Simulation summary

GaAlB₂N₄ (space group Amm2, orthorhombic) (+1.6% biaxial strain in the (001) plane) was studied in DFT-PBEsol, where its volume per atom equals 8 Å^3/atom.